Computed values

1. Cu$_{2}$ZnGeTeS$_{3}$ in Cm, monoclinic, Zr atom occupying a Cu lattice site: the study of a defect (r²SCAN, along one configuration coordinate) full width at half-maximum (FWHM) of the defect-related PL band at 300 K 0.38 eV, total Huang-Rhys (HR) factor of the defect centre 35.0
2. 6H-SiC in P63mc, Sc on Si's site: the study of a defect (r²SCAN, along one configuration coordinate) full width at half-maximum (FWHM) of the defect-related PL band at 300 K 0.43 eV, total Huang-Rhys (HR) factor of the defect centre 4.6
3. beta-CdP2 in P43212, Ga on P's site: the study of a defect (r²SCAN, along one configuration coordinate) full width at half-maximum (FWHM) of the defect-related PL band at 300 K 0.23 eV, total Huang-Rhys (HR) factor of the defect centre 9.1
4. bixbyite In2O3 in Ia-3, Ni on In's site: the study of a defect (r²SCAN, along one configuration coordinate) full width at half-maximum (FWHM) of the defect-related PL band at 300 K 0.51 eV, total Huang-Rhys (HR) factor of the defect centre 14.3
5. Cu$_{2}$InAlTe$_{4}$ in I-4, tetragonal, Fe atom occupying a Cu lattice site: the study of a defect (r²SCAN+rVV10, along one configuration coordinate) full width at half-maximum (FWHM) of the defect-related PL band at 300 K 0.17 eV
6. cinnabar (HgS), Au atom occupying a Hg lattice site: the study of a defect (r²SCAN+rVV10, along one configuration coordinate) full width at half-maximum (FWHM) of the defect-related PL band at 300 K 0.42 eV, total Huang-Rhys (HR) factor of the defect centre 35.1
7. Be2Si2As3P in C2, Bi on Si's site: the study of a defect (r²SCAN, along one configuration coordinate) full width at half-maximum (FWHM) of the defect-related PL band at 300 K 0.22 eV, total Huang-Rhys (HR) factor of the defect centre 4.1
8. monoclinic ZrO$_{2}$ in P2$_{1}$/c, monoclinic, Ga atom occupying a Zr lattice site: the study of a defect (r²SCAN, along one configuration coordinate) full width at half-maximum (FWHM) of the defect-related PL band at 300 K 0.65 eV, total Huang-Rhys (HR) factor of the defect centre 23.2
9. MgP$_{2}$ in Pna2$_{1}$, orthorhombic, Al atom occupying a P lattice site: the study of a defect (r²SCAN, along one configuration coordinate) full width at half-maximum (FWHM) of the defect-related PL band at 300 K 0.32 eV, total Huang-Rhys (HR) factor of the defect centre 10.8
10. Pb$_{3}$TiO$_{5}$ in P2$_{1}$, monoclinic, Cr atom occupying a Ti lattice site: the study of a defect (r²SCAN, along one configuration coordinate) full width at half-maximum (FWHM) of the defect-related PL band at 300 K 0.62 eV, total Huang-Rhys (HR) factor of the defect centre 11.0
11. ordered ZnTe$_{0.8}$Se$_{0.2}$ in P3m1, trigonal, Ag atom occupying a Zn lattice site: the study of a defect (r²SCAN+rVV10, along one configuration coordinate) full width at half-maximum (FWHM) of the defect-related PL band at 300 K 0.27 eV, total Huang-Rhys (HR) factor of the defect centre 10.9
12. Al$_{17}$O$_{21}$N$_{3}$ in P1, triclinic, P atom occupying an O lattice site: the study of a defect (r²SCAN, along one configuration coordinate) full width at half-maximum (FWHM) of the defect-related PL band at 300 K 0.72 eV, total Huang-Rhys (HR) factor of the defect centre 15.6